| Crystal | System | Functional | Remark | Change in the vacuum level from the unmodified surface, with potentials aligned deep in the slab [eV] |
|---|---|---|---|---|
| AlN(10-10), with one F on each top Al and one H on each top N, after replacing 6.5 N per nm² by 3 F each | surface area of 0.93 nm² per cell | r2SCAN+rVV10 | a rebuilt layer, which a real surface needn't reach | -0.60 |
| Si(111), with one H on each top Si atom, after replacing 2.6 H per nm² by F | 1.15 nm² cell | HSE06//r2SCAN+rVV10 | r2SCAN+rVV10 missed its lab check on level shifts | 0.66 |